compound & space group & case & functional & remark & result & expt. \\
\hline
lanthanum nickel zinc silicide (LaNiZnSi) & Cmmm & - & PBE & - & volume 19.1 Å³ per atom & - \\
rhombohedral GeSe & - & - & PBEsol & - & formation energy -0.26 eV per atom & GeSe (Pnma): formation enthalpy -50.3 kJ/mol, or -0.261 eV/atom (298.15 K, fluorine combustion calorimetry) \\
AlB2-type YB$_2$ & - & Hf incorporated on the Y sublattice ($\mathrm{Hf_{Y}}$), 1 out of 8 & PBE & - & substitution energy -0.98 eV & - \\
tin arsenide (Sn$_4$As$_3$) & R$\bar{3}$m & - & PBEsol & - & lattice constant a 4.082 Å; lattice constant c 35.84 Å; density 6.737 g/cm³; mean distance to the nearest neighbour 2.800 Å; shortest distance between two atoms 2.761 Å & a = 4.09, c = 36.06 Å (laitakarite type) \\
Mg2CdZnO4 & R3m & (11-20) surface, 6.2 Å film & HSE06 & - & theoretical band gap 2.50 eV & - \\
SnBiSbTe$_4$ & R3m & two-dimensional (2D) nanosheet, 1-layer-thick film & LDA & - & electron affinity 4.48 eV & - \\
Te & C2 & - & LDA & - & lattice constant a 7.369 Å; lattice constant b 4.256 Å; lattice constant c 5.913 Å; density 6.856 g/cm³; mean distance to the nearest neighbour 2.893 Å; mean distance from Te to its 2 nearest neighbours 2.894 Å & Te (rhombic (as listed), metallic): density 6.25 g/cm³ \\
AlGaN2 & R-3m & neutral Ga vacancy, 28-atom cell & LDA & doubtful: the moment doesn't fit the electron count, so bands are partly filled on this k-mesh & net spin moment of the cell 0.611 μB; largest spin moment on one atom 0.054 μB & - \\
TiSiC$_2$ (11$\bar{2}$0) surface & R3m & 7.9 Å slab & PBEsol & - & electron affinity 3.63 eV & - \\
HgZnSSe & R3m & (11-20) surface, 6.1 Å film & PBEsol & - & ionization potential 5.67 eV & - \\
MgGeO$_3$ & C2/m & - & MACE-MPA-0 (machine-learned potential) & - & formation energy -2.18 eV per atom & MgGeO3 (phase not stated): formation enthalpy -1208.3 kJ/mol (298 K) \\
antifluorite Li$_2$Se (110) surface & Fm$\bar{3}$m & 4.3 Å slab & r2SCAN & - & electron affinity 1.70 eV & - \\
SnMgSTe & R3m & neutral Te-site vacancy ($\mathrm{V_{Te}}$), supercell size: 28 atoms & rev-vdW-DF2 & - & theoretical widest gap near the Fermi level 0.291 eV; theoretical gap between filled and empty levels 0.291 eV & - \\
anatase-type ZrO$_2$ (001) surface & - & 16.2 Å slab & SevenNet-0+D3(BJ) (machine-learned potential) & - & surface energy 1.32 J/m² & ZrO2 (monoclinic, P21/c): mean surface energy 3.4 J/m² (surface enthalpy, anhydrous surface, averaged over facets, calorimetry on nanoparticles) \\
2H-MoS2 & P63/mmc & neutral Mo vacancy, 24-atom cell, S-rich & SevenNet-0+D3(BJ) (machine-learned potential) & - & formation energy 2.80 eV & - \\
NbSSe & R3m & - & PBE & doubtful & density of states within about 0.4 eV of the Fermi level 0.693 states/eV per atom & - \\